First-principles data

the Zr-Ti-Zn compound Zr2TiZn6 [#191] was studied in DFT (r2SCAN), where its energy of formation equals -0.29 eV per atom.

(NH4)2Mn(H2P2O7)2·2H2O [P-1] was studied in r²SCAN+U+rVV10, where its other spins edge below the valence band top equals 1.91 eV and its other spins edge above the conduction band bottom equals 0.11 eV.

Within DFT (r2SCAN), the Y-Ni-Pd compound Y3NiPd2 [#11] is found to have a nearest neighbours (Ni–Pd) of 2.76 Å, a nearest neighbours (Pd–Pd) of 2.85 Å and a nearest neighbours (Y–Pd) of 2.89 Å.

Within DFT (r2SCAN), the Sc-Ag-Zn compound ScAg2Zn9 [#166] is found to have a field gradient Vzz (Sc) of 1.72 ×10²¹ V/m², a field gradient's asymmetry (Sc) of 0.00, a quadrupole coupling size (Sc) of 9.13 MHz, a highest NQR line (Sc) of 1.96 MHz, a field gradient Vzz (Ag) of 0.91 ×10²¹ V/m² and a field gradient's asymmetry (Ag) of 0.00.